With GGA-PBEsol, we obtain for barium strontium arsenide (Ba₂SrAs₂) (space group #164) (-0.75% (0001) biaxial strain) an energy difference ΔE with respect to the unstrained lattice of 0.774 meV/atom and a mean in-plane stress (negative in compression) of -0.467 GPa.